First-principles data

NbVO4 (No. 35), spins parallel; r²SCAN (remark: doubtful: the cell isn't fully relaxed); electronic DOS in a window of about ±0.4 eV centered on the Fermi energy 0.384 states/eV per atom; near-E_F spin polarization 94.71 %; largest local magnetic moment (spin contribution) 1.775 μB
Cr6C5 (C2/m); optB86b-vdW; electronic DOS in a window of about ±0.4 eV centered on the Fermi energy 1.007 states/eV per atom
Al7Co2Mn2 (No. 12), +2% biaxial strain in the (001) plane, other dimensions held; GGA-PBEsol (remark: doubtful: this method may have relaxed the cell to another structure than the given one); electronic DOS in a window of about ±0.4 eV centered on the Fermi energy 0.692 states/eV per atom; near-E_F spin polarization -4.61 %; largest local magnetic moment (spin contribution) 0.150 μB
Ti6W5Al (Immm), -3% uniaxial strain along [100]; GGA-PBEsol; electronic DOS in a window of about ±0.4 eV centered on the Fermi energy 1.142 states/eV per atom; E_strain 6.245 meV per atom; σ (uniaxial, tension positive) -3.642 GPa
Ta2V2Si4As3P (I4mm); r²SCAN; electronic DOS in a window of about ±0.4 eV centered on the Fermi energy 0.243 states/eV per atom; G_H 109.2 GPa; E_VRH 268.8 GPa; elastic stiffness constant C11 357.7 GPa; elastic stiffness constant C12 52.34 GPa; elastic stiffness constant C13 78.60 GPa
MoCoGe (Pnma); N12; electronic DOS in a window of about ±0.4 eV centered on the Fermi energy 0.938 states/eV per atom
hexagonal Ti5Si3; LAK; electronic DOS in a window of about ±0.4 eV centered on the Fermi energy 0.651 states/eV per atom
Al2Mn6BC (No. 166); r²SCAN; electronic DOS in a window of about ±0.4 eV centered on the Fermi energy 0.489 states/eV per atom; near-E_F spin polarization -28.42 %; largest local magnetic moment (spin contribution) 3.282 μB
Cr4AgZnO8 (F-43m); r²SCAN; electronic DOS in a window of about ±0.4 eV centered on the Fermi energy 0.315 states/eV per atom; near-E_F spin polarization 99.58 %; G_H 46.78 GPa; E_VRH 129.7 GPa; elastic stiffness constant C11 224.2 GPa; elastic stiffness constant C12 172.4 GPa
VNa2S2F (No. 12); DFT-LDA; electronic DOS in a window of about ±0.4 eV centered on the Fermi energy 0.459 states/eV per atom; largest local magnetic moment (spin contribution) 1.220 μB
Co5RuMoW (No. 5); r²SCAN; electronic DOS in a window of about ±0.4 eV centered on the Fermi energy 0.834 states/eV per atom
PdPtCo6 (No. 8); HSE; electronic DOS in a window of about ±0.4 eV centered on the Fermi energy 0.219 states/eV per atom; near-E_F spin polarization -33.90 %; largest local magnetic moment (spin contribution) 2.216 μB